Computed values

Nb₄Mo₃Fe (space group Pmmm) by DFT (r2SCAN) => magnetic moment per atom 0.1 μB per atom
LaPd₉In₂ (space group P4/mmm) by hybrid DFT (HSE06) => DOS within ~0.4 eV of EF 0.378 states/eV per atom
Pd₂AgCu₃ (space group P4/mmm) by PET-OMat-S (machine-learned potential) => volume 14 Å3/atom
ZrTi₂Mn (110) surface (space group P4/mmm), 4.2-Å-thick slab by DFT (r2SCAN) => DOS within ~0.2 eV of EF 1.096 states/eV per atom
ordered LiCl₀.₅Br₀.₅ (space group P-4m2), neutral bromine vacancy defect (Vac_Br), 32 atoms/cell by DFT-PBEsol => net spin magnetization integrated over the cell 0.999 μ_B, largest single-site spin moment (m_max) 0.014 μ_B
Ta3W4N7 (space group P-6m2), Sn substituting for W (site 1 of 2), 8.33% Sn by DFT (r2SCAN) => ⟨dNN⟩ (dopant site, 6-fold coordination) 2.857 Å, volume change per atom 6.592 %
CsLuTe₂ (11-20) surface (space group R-3m), 6.6-Å-thick slab by DFT (r2SCAN) => E_surf 0.4 J/m2
NbW₄S₅Se₅, sheet by DFT (LDA) (remark: doubtful) => workfunction 5.8 eV
cubic Laves phase TiCr₂, manganese-for-chromium substitution (Mn_Cr), site fraction 1/16 by DFT (r2SCAN) => lattice parameter a 6.814 Å, ⟨dNN⟩ (dopant site, 6-fold coordination) 2.400 Å, volume change per atom -0.406 %
Co₂₅Pb₂ (space group R-3m), far configuration by DFT (LDA) (remark: doubtful) => net spin magnetization integrated over the cell 37.25 μ_B
Cs₂RbMnO₄ (space group Imm2) by DFT-PBEsol => GH 11.28 GPa, Hill Young's modulus EH 29.23 GPa, largest single-site spin moment (m_max) 1.447 μ_B, νH 0.296, polycrystalline longitudinal sound velocity 2.969 km s⁻¹, shear sound speed (polycrystalline) 1.599 km s⁻¹
CoPt₂Cu, (110) film, t ≈ 8 Å, outermost Co atoms replaced with Rh by DFT-PBEsol => DOS within ~0.2 eV of EF 1.163 states/eV per atom, spin polarization P close to the Fermi level -44.71 %, largest single-site spin moment (m_max) 2.065 μ_B
Ta₃Nb₃Co₇ (space group R3m), tin-for-tantalum substitution (Sn_Ta) (16-fold site), site fraction 1/12 by hybrid DFT (HSE06) => DOS within ~0.4 eV of EF 0.623 states/eV per atom
Pt6Ge3Si (space group C2/m) by DFT (r2SCAN) => lattice parameter a 12.30 Å, b 3.362 Å, cell length c 7.659 Å
Ba₂IrAgN (space group P4/mmm), boron-for-nitrogen substitution (B_N), site fraction 1/6 by MACE-MPA-0 (machine-learned potential) => substitutional energy 1.0 eV
Fe₃PtNi₈ (space group P2/m) by DFT (LDA) => DOS within ~0.4 eV of EF 0.935 states/eV per atom, spin polarization P close to the Fermi level -56.89 %, largest single-site spin moment (m_max) 2.878 μ_B
ordered Sb₂S₀.₅Te₂.₅, phosphorus-for-tellurium substitution (P_Te) (site 3 of 3) in a sheet, site fraction 1/10 by DFT (LDA) (remark: doubtful: it includes the strain energy of another functional's geometry) => substitutional energy 0.9 eV
EuZn11 (space group I41/amd) by PET-OMat-S (machine-learned potential) => elastic tensor component C44 40.11 GPa, νH 0.263
Ca2CuO3 (space group Immm), H substituting for O (next to 1 Cu), 3.7% H by hybrid DFT (HSE06) => DOS within ~0.4 eV of EF 0.096 states/eV per atom
Ca₆Pd₂Ge (space group P31m), neutral carbon in an interstitial position (Cᵢ), 27-atom cell, μi = μi(pure element) by hybrid DFT (HSE06) (remark: doubtful: it includes the strain energy of another functional's geometry) => defect formation enthalpy ΔHf 1.2 eV
Pd7Pb8 (space group P2/m) by DFT-PBEsol => DOS within ~0.4 eV of EF 0.484 states/eV per atom
CaRhSb₂ (space group R3m) by PET-OMat-S (machine-learned potential) (remark: without LO-TO splitting) => highest Γ-point phonon frequency 188 1/cm
Ga₂AlAsTe₃ (space group Cm) by MS0 => electron effective mass m* 0.13 m₀
MnFeZnAl (space group Pmmm) by PET-OMat-S (machine-learned potential) => Debye temperature derived from elastic moduli 444.2 K